HSE06 run on near-interface H interstitial at Al2O3 on Al0.25Ga0.75N(0001), 5.0 Å into the Al0.25Ga0.75N from interface 2, the N face, (000-1), of Al0.25Ga0.75N against Al2O3, bonded to 1 Ga + 1 N at charge +1, bonded to 1 Al + 2 Ga at charge -1 (remark: one site in one model; this method missed its lab check; includes rebonding) finished: configuration coordinate displacement ΔQ for the +1/-1 transition = 7.7 amu^½ Å
r2SCAN run on beta-Si3N4, O_{i}-O_{i} associate, charge -2, C1 symmetry, atom: the defect's O with the longer distance to its nearest Si, with 3 Si as neighbours (remark: the defect has a further local mode, which wasn't calculated) finished: on-site IFC along the stiffest principal axis (rest of the lattice fixed) = 51.0 eV/Å², intermediate principal value of the onsite force-constant tensor Φ_ii (all other atoms clamped) = 19.6 eV/Å², on-site force constant along the softest direction (all other atoms fixed) = 14.2 eV/Å²
r2SCAN+rVV10 run on bare Ru(0001), inhibitor layer of p-toluidine (bound by toluidine → C7H8N* + ½ H2), 1.57 nm² cell (remark: this method missed its lab check on layers' densities and losses) finished: mean reaction energy of the molecules added between 0 and 0.6 per nm² = -2.99 eV, mean reaction energy of the molecules added between 0.6 and 1.3 per nm² = -2.85 eV, mean reaction energy of the molecules added between 1.3 and 1.9 per nm² = -2.75 eV, mean reaction energy of the molecules added between 1.9 and 2.5 per nm² = -0.28 eV
r2SCAN on r2SCAN+rVV10 geometries run on clean NiAl(110), C atom (bonded to 2 O and C) of intact adsorbed EtCOOH, adsorbed at a surface density of 1.08 × 10¹⁴ per cm² finished: Bader charge on C in the ground state = 1.58 e, q_Bader(C) with the core hole (hole charge included) = 0.34 e, gain in QTAIM electron population of the adsorbate due to the core hole (exaggerates the charge transfer) = 1.03